ordered HfS1.5Se0.5 (space group Cm, #8), ultrathin sheet, 1 layer
functional: PBE+D3(BJ)
electron affinity (EA): 5.13 eV

(0001) C40 vanadium disilicide surface (space group P6422, #181), 12.6 Å film
functional: DFT-LDA
remark: doubtful: it includes the strain energy of another functional's geometry
E_surf: 2.50 J m⁻²

Hf3SnO8 (space group Immm), Al substituting for Hf (site 1 of 2), 1 in 6
functional: mBJ
total spin moment ms of the cell: 1 μ_B
maximum local spin moment: 0.352 μ_B

ZrSnS2Se2 (space group Pm)
functional: rVV10
calculated bandgap: 0.00 eV